Crystal & Symmetry & System & Theory & Remark & Result \\
\hline
rhombohedral strontium calcium sulfide SrCaS$_2$ & No. 166 & (10$\bar{1}$0) in-plane biaxial strain of +2% & r2SCAN & - & volume per atom 26.1 Å3/atom \\
rhombohedral NbLi$_3$S$_3$Te & No. 160 & +2% (0001) biaxial strain, out-of-plane dimension fixed & r2SCAN & - & total energy per atom referenced to zero strain 1.830 meV per atom; average in-plane stress (tensile positive) 0.479 GPa \\
tetragonal intermetallic W$_5$Mo$_4$ & No. 139 & -3% (100) biaxial strain, out-of-plane dimension fixed & PBEsol & - & D(E) averaged from about 0.2 eV below to about 0.2 eV above E$_F$ 0.520 states/eV per atom; total energy per atom referenced to zero strain 68.31 meV per atom; average in-plane stress (tensile positive) -25.05 GPa \\
cubic aluminum indium selenide Al$_3$InSe$_4$ & No. 221 & - & optB88-vdW & doubtful & D(E) averaged from about 0.2 eV below to about 0.2 eV above E$_F$ 0.533 states/eV per atom \\